{"compound": "tetragonal intermetallic Sc₂Pd₉Ag", "space_group": "No. 123", "method": "r²SCAN", "unscreened plasma energy of free electrons [eV]": 4.01, "least unscreened plasma energy over polarisations [eV]": 3.46, "lowest plasmon [eV]": 8.64, "sunlight absorbed by an opaque piece [%]": 41, "daylight through a 10 nm film [%]": 16, "width of hyperbolic range [eV]": 0.00}
{"compound": "Ta5Mn", "space_group": "P4/mmm", "method": "r²SCAN", "unscreened plasma energy of free electrons [eV]": 6.44, "least unscreened plasma energy over polarisations [eV]": 4.30, "lowest plasmon [eV]": 21.84, "plasmonic quality −ε1/ε2 at 633 nm": 0.07, "sunlight absorbed by an opaque piece [%]": 36, "daylight through a 10 nm film [%]": 21}